First-principles data

## reaction Ru(CH3)Cp(CO)2* → Ru(cyclo[CCHCHCHCH])(CH3)(CO)2* + H* on Ru(0001) precovered with 1.9 (Cp) per nm², in-plane cell area 1.59 nm²
r²SCAN+rVV10//rev-vdW-DF2 results
remark: the same calculation in rev-vdW-DF2 missed its lab check on clean surfaces' barriers
activation energy (Ea) relative to the adsorbed reactant state: 0.28 eV
apparent activation energy relative to the gas-phase reactant: -3.09 eV